formula & space group & theory & elastic shear modulus [GPa] & Young's modulus E [GPa] & Poisson's ratio ν & D$_{calc}$ [g/cc] & bulk modulus under hydrostatic loading [GPa] & universal anisotropic index \\
\hline
ScTa$_{5}$C$_{6}$ & #12 & r2SCAN meta-GGA & 229 & 551 & 0.21 & 12.6 & 312 & 0.14 \\